First-principles data

Mo_Co at the CoSi2(111) (Si-terminated)/bilayer-graphene coincidence interface, substituting for Co 2.0 Å from the interface plane, one solute atom per 1.10 nm², matched at 3:7 surface cells, rotated by 10.9°, graphene strained by 0.1% and 0.1% by r2SCAN+rVV10 (remark: not checked against measurements; an idealized interface, with no sites tried inside the graphene; a lower, rearranged form isn't counted) → segregation energy from its most stable form, off the lattice sites beside an empty Co site, in bulk CoSi2 (negative if bound) -0.68 eV
Ti substituting for Co at the Σ11 (113)[1-10] symmetric tilt grain boundary in fluorite CoSi2, one solute atom per 0.94 nm² by r2SCAN (remark: not checked against measurements; the solute relaxes over 1 Å off that site) → segregation energy from its most stable form, off the lattice sites beside an empty Co site, in bulk CoSi2 (negative if bound) (most stable site) -1.21 eV